Calculated properties

Within DFT-PBEsol, the band of the symmetric N-H stretch of NH2 bonded to Hf (one mode per cell) at the reacting site after the step O-HfBr3* + NH3 → O-HfBr2(NH2)* + HBr (earlier: HfBr4 binds at O-H and loses Br as HBr) on α-cristobalite SiO2(101) with 4.9 single silanols per nm² (1.6 nm² cell) (remark: such values missed their lab check in r2SCAN+rVV10; another conformer than in r2SCAN+rVV10; the product may have lower forms) is found to have a harmonic frequency ω of 3389 cm^-1.